rVV10 gives In₃TeS₂ (C2/m) an E_f of -0.50 eV/atom.
r2SCAN+D3(BJ)-ATM gives Sn3GeSi6 (R3m) an E_f of 0.15 eV/atom.
r²SCAN gives Sr₅Bi₂O₂ (P4/mmm) an E_f of -1.94 eV/atom.
PBEsol gives TaRu₄Al₃ (Pmmm) an E_f of -0.65 eV/atom.
BLYP predicts that ScIn₂AlN₄ (R-3m) (remark: doubtful: it includes the strain energy of another functional's geometry) has an E_f of -0.61 eV/atom.
HSE06 gives InBiO₂ (R-3m) an E_f of -1.16 eV/atom.
r²SCAN gives K₅AuBr₄ (C2/m) an E_f of -1.71 eV/atom.
PBEsol predicts that SrCaPt₂Ge₂Si₄ (Amm2) has an E_f of -0.69 eV/atom.